Compound, Space group, System, Functional, Remark, Result
CaZrIr2, P4/mmm, "(110) surface, 6.8 Å film", LDA, doubtful: it includes the strain energy of another functional's geometry, surface energy 2.04 J/m2
Y3Au7Ga4, P-1, "neutral Y vacancy (site 2 of 2), 28-atom cell", HSE06, -, density of states within about 0.4 eV of the Fermi level 0.378 states/eV per atom
Rb2LiAsO4, P21, "Rb-site Ba (7-fold site), 1 in 8", PBEsol, doubtful: it relaxed to a cell whose proportions differ from the given one's by over 8%, net spin moment of the cell 1 μB; largest spin moment on one atom 0.227 μB
Li4Mn2Br7Cl, P1, close pair, HSE06, -, shortest distance between the two Cl atoms 3.611 Å
Pt2Si3, P63/mmc, "Si-site Rh (6-fold site), 1 in 18", PBEsol, -, density of states within about 0.4 eV of the Fermi level 0.329 states/eV per atom
Ta3Nb2V2N7, P3m1, -, LDA, doubtful: it includes the strain energy of another functional's geometry, formation energy -1.56 eV/atom
Ti3In, Fm-3m, "neutral In vacancy, 32-atom cell, Ti-rich", r2SCAN+D3(BJ), doubtful: it includes the strain energy of another functional's geometry, formation energy 2.47 eV
Ta2Zn3Al3, Pmmm, "Zn-site Ga (next to 4 Al, 4 Ta and 4 Zn), 1 in 12", PBEsol, -, density of states within about 0.4 eV of the Fermi level 0.367 states/eV per atom
TaNbAs2, Pc, -, HISS, -, theoretical band gap 0.00 eV
CoNi5Zn6, Cmmm, "(010)-oriented surface, 5.8 Å film", r2SCAN, -, theoretical band gap 0.00 eV
Ca2CoWO6, Fm-3m, -, PBEsol, doubtful: the cell isn't fully relaxed, density of states within about 0.4 eV of the Fermi level 0.283 states/eV per atom; spin polarisation near the Fermi level 24.59 %; largest spin moment on one atom 0.969 μB
Hf2PdGe2, P4/mbm, -, r2SCAN, -, lattice constant a 6.597 Å; lattice constant c 3.995 Å; density 11.62 g/cm³; mean distance to the nearest neighbour 2.579 Å; shortest distance between two atoms 2.458 Å
In3GaAl4Sb7As, Pm, -, MACE-MPA-0 (machine-learned potential), -, volume 31.2 Å³/atom
RhPtSi, F-43m, "Pt-site Ir, 1 in 8", MS-B86bl, -, density of states within about 0.4 eV of the Fermi level 0.355 states/eV per atom
ScRh2NiB, P4/mmm, -, PBEsol, -, density of states within about 0.4 eV of the Fermi level 0.168 states/eV per atom
YCu2Ga2, P4/nmm, "neutral Ga vacancy (5-fold site), 30-atom cell, from the pure elements", BEEF-vdW, doubtful: it includes the strain energy of another functional's geometry, formation energy 1.35 eV
CuAg3V4O12, Immm, -, r2SCAN, -, volume 10.1 Å³/atom
Na2SnF6, P42/mnm, -, HSE06, -, theoretical widest gap near the Fermi level 7.580 eV; theoretical gap between filled and empty levels 7.580 eV
Sr2SnO4, Cmce, "Sn-site Pd, 1 in 4", r2SCAN, -, lattice constant a 5.677 Å; lattice constant b 12.52 Å; lattice constant c 5.753 Å; mean distance from the doped site to its 6 nearest neighbours 2.008 Å; change in volume per atom -1.793 %
GaCl3, -, two-dimensional (2D) nanosheet, r2SCAN, doubtful: two programs disagree under PBEsol, electron affinity 3.76 eV
Y2CrMoCSi2, Cm, -, HSE06, -, theoretical band gap 0.00 eV
Co3NiPt4, I4/mmm, -, EAM (force field), -, volume 12.8 Å³/atom
Zr2Sn2S3Se5, P3m1, "neutral Se vacancy (site 5 of 5), 36-atom cell", r2SCAN+rVV10, -, mean outward shift of the defect site's first shell of neighbours 0.333 Å; largest shift of a host atom 0.352 Å
Ti2NiAs, P21/m, -, PBEsol, -, volume 14.5 Å³/atom
Cr2Rh3, I4/mmm, "neutral O interstitial, 25-atom cell, Cr-rich", MS-PBEl, doubtful: it includes the strain energy of another functional's geometry, formation energy -0.85 eV
Co3NiCu2, P-6m2, "(11-20)-oriented surface, 3.7 Å film", HSE06, -, net magnetic moment 1.18 μB/atom
UFe4Al8, C2/m, "neutral Al vacancy (12-fold site), 26-atom cell", PBEsol, -, mean outward shift of the defect site's first shell of neighbours -0.046 Å; largest shift of a host atom 0.203 Å
InSeO3F, P-1, "(001)-oriented surface, 13.1 Å film", r2SCAN, -, electron affinity 3.63 eV
Sb4Te3, R-3m, "(11-20) surface, 8.6 Å film", PBEsol, -, surface energy 0.45 J/m2
Nb2W2STe7, P3m1, "neutral Li in an interstitial position, 36-atom cell", r2SCAN+rVV10, -, largest shift of a host atom 0.317 Å
ScInGa2Al3N7, Cm, -, r2SCAN, -, formation energy -1.14 eV/atom
Co2ZnGe, P4/mmm, "(110)-oriented surface, 4.0 Å film", optB86b-vdW, -, density of states within about 0.2 eV of the Fermi level 1.540 states/eV per atom; spin polarisation near the Fermi level -68.69 %; largest spin moment on one atom 0.877 μB